DFT results

Crystal; Space group; Case; Theory; Result
CuIn2SnO6; P-6m2, #187; at 5 GPa; DFT-PBEsol; "density of states within about 0.2 eV of the Fermi level 0.245 states/eV per atom; spin polarisation near the Fermi level 66.62 %; largest spin moment on one atom 0.537 μB"
W4SSe7; Pm, #6; +0.5% biaxial strain in the (001) plane; GFN1-xTB (tight binding); volume 18.8 Å³ per atom
YGaAl2N4; P-42m, #111; +3.6% shear strain between [110] and [001]; TPSS; mean electron mass 0.23 electron masses
AuCrTe2; P-3m1, #164; -; DFT-PBEsol; energy of formation 0.02 eV per atom
Ni2Zn2Nb2O9; P-3c1, #165; -; DFT-r2SCAN; net moment 0.00 μB per atom
MnTeO3; Pnma; -; PBE+U; net moment 0.00 μB per atom
In4Ga4Se6TeS; Amm2, #38; +2% uniaxial strain along [010]; DFT-PBE; volume 27.4 Å³ per atom
PbTi2HfS6; P4/mmm, #123; -; DFT-PBEsol; "density 5.780 g/cm³; mean distance to the nearest neighbour 2.511 Å; lattice constant a 4.403 Å; lattice constant c 9.983 Å; mean distance from the Hf site to its 12 nearest neighbours 2.912 Å"
NaCuCdTe2; P-4m2; -; DFT-PBE; computed band gap 0.36 eV
zincblende SiSn; -; -; GFN1-xTB (tight binding); volume 27.5 Å³ per atom
Ga2AlP3; Cc, #9; -; SevenNet-0 (machine-learned potential); energy relative to the Imm2 order -0.027 meV/atom
Mg3Zn2O5; R-3m, #166; +3% uniaxial strain along [0001]; MACE-MPA-0+D3(BJ) (machine-learned potential); volume 9.8 Å³ per atom